LaAl2In3Te6 (Cm) by r2SCAN meta-GGA => alloy formation enthalpy from the R3m parent compounds LaInTe2 and AlInTe2 44.84 meV per atom
In3AlLa2Te6 (No. 8) by HSE06 hybrid DFT (remark: doubtful: it includes the strain energy of another functional's geometry) => alloy formation enthalpy from the R3m parent compounds LaInTe2 and AlInTe2 58.66 meV per atom